First-principles data

- substrate-free film of 3 cation layers cut parallel to (0001) from a wurtzite-type GaN crystal (P63mc), 2×2 cell, with 3 × (OH⁻ added on the positive face and H⁺ added on the negative face) per 35 Å² cell: HSE06 on r2SCAN+rVV10 geometries (remark: not checked against measurements; sensitive to the arrangement of H) vacuum level at the polarization's positive face minus that at its negative face 0.64 eV
- a free-standing (101) film of 8 cation layers cut from polar orthorhombic (Pca21) ZrO2, polar axis c, with 1 × (O replaced by NH) on each face per 37 Å² cell: r2SCAN+rVV10 (remark: not checked against measurements; it may have no barrier to the lower form; sensitive to the arrangement of H; only metastable) vacuum level at the polarization's positive face minus that at its negative face -1.60 eV
- a free-standing (011) film of 5 cation layers cut from polar orthorhombic (Pca21) HfO2, polar axis c, bare: r2SCAN+rVV10 (remark: not checked against measurements; it may have no barrier to the lower form; only metastable) vacuum level at the polarization's positive face minus that at its negative face -1.55 eV
- free-standing (101) slab of polar orthorhombic (Pca21) Hf0.5Zr0.5O2 with 8 cation layers, polar axis c, Hf and Zr in alternate planes, with 2 × (O replaced by 2 F) on each face per 37 Å² cell: r2SCAN on r2SCAN+rVV10 geometries (remark: not checked against measurements; it may have no barrier to the lower form; only metastable) vacuum level at the polarization's positive face minus that at its negative face -1.03 eV
- a free-standing (0001) film of 6 cation layers cut from wurtzite (P63mc) AlN, 2×2 cell, with 1 × (F⁻ added on the positive face and H⁺ added on the negative face) per 33 Å² cell, faces named by its polarization as cut: PBEsol on r2SCAN+rVV10 geometries (remark: not checked against measurements; the film left that phase as it relaxed, and what it became depends on the search; sensitive to the arrangement of H) vacuum level at the polarization's positive face minus that at its negative face 3.68 eV
- substrate-free film of 6 cation layers cut parallel to (0001) from a wurtzite-type ZnO crystal (P63mc), 2×2 cell, with 1 × (OH⁻ added on the positive face and H⁺ added on the negative face) per 36 Å² cell: r2SCAN+rVV10 (remark: not checked against measurements; unsure, as the film's gap is nearly or fully closed in r2SCAN+rVV10; sensitive to the arrangement of H) vacuum level at the polarization's positive face minus that at its negative face -3.75 eV